Calculated properties

Compound, Space group, Method, Computed E_gap [eV]
LaAuZn2, R3m, HSE06, 0.00